Computed values

[r2SCAN] molybdenum cobalt carbide Mo3Co3C (Fd-3m, No. 227): average Mo vibrational frequency ωav = 160 cm^-1, average Co vibrational frequency ωav = 207 cm^-1, average C vibrational frequency ωav = 588 cm^-1
[r2SCAN] SrSnSiO5 (C2/c, No. 15): average Sr vibrational frequency ωav = 138 cm^-1, average Sn vibrational frequency ωav = 214 cm^-1, average Si vibrational frequency ωav = 575 cm^-1, average O vibrational frequency ωav = 476 cm^-1
[r2SCAN+U] manganese tin oxide MnSnO4 (I-4m2, No. 119): average Mn vibrational frequency ωav = 299 cm^-1, average Sn vibrational frequency ωav = 219 cm^-1, average O vibrational frequency ωav = 449 cm^-1
[r2SCAN] Ni2GaSeS2 (P1, No. 1): DOS-weighted average phonon frequency ωav = 205 cm^-1, Debye temperature ΘD based on the mean phonon frequency ⟨ω⟩ = 392 K, max. phononic bandgap width = 51 cm^-1, vibrational zero-point energy = 38.0 meV/atom, specific isochoric heat capacity cv at T = 298 K = 0.411 J/g·K